{"compound": "(0001) TaNi3 surface", "space_group": "R-3m", "system": "film 6.4 angstroms in thickness", "method": "EAM (force field)", "surface energy [J/m²]": 2.1}
{"compound": "Hf3Zr3CN5", "space_group": "P3m1", "system": "neutral missing N atom (site 5 of 5), vs. pure elements, 36 atoms/cell", "method": "MACE-MPA-0 (machine-learned potential)", "defect formation energy [eV]": 3.4}